Computed values

PET-OMat-S (machine-learned potential) run on Bi2Sb2Se3Te3 in No. 166, ordered, space group R-3m, 20% unlike pairs (remark: doubtful: it includes the strain energy of another functional's geometry) finished: E_rel (reference: R-3m ordering, 0% unlike pairs) = 3.937 meV atom⁻¹
hybrid DFT (HSE06) run on Pb2Cd2SnSe5 in No. 166, ordered, space group R-3m, 25% unlike pairs (remark: doubtful: it includes the strain energy of another functional's geometry) finished: E_rel (reference: R-3m ordering, 0% unlike pairs) = 0.365 meV atom⁻¹
MACE-MPA-0 (machine-learned potential) run on ScInSeTe2 in R3m (remark: doubtful: it includes the strain energy of another functional's geometry) finished: E_rel (reference: R-3m ordering, 0% unlike pairs) = 11.07 meV atom⁻¹
hybrid DFT (HSE06) run on Sc2In2AlN5 in No. 160, ordered, space group R3m, 12% unlike pairs (remark: doubtful: it includes the strain energy of another functional's geometry) finished: E_rel (reference: R-3m ordering, 0% unlike pairs) = 4.645 meV atom⁻¹